Calculations on NaInPb2 (P4/mmm, tetragonal) with r²SCAN yield a formation energy of -0.2 eV/atom.

Calculations on Y2GeI2 (R-3m, rhombohedral) (temperature: 900, bands: hse06, carriers: electrons, doping: 19) with phonons at Γ and the response to a field (r2SCAN+D4) yield a static permittivity, as AMSET was given it of 18.4 and a polar phonon's effective energy of 24 meV.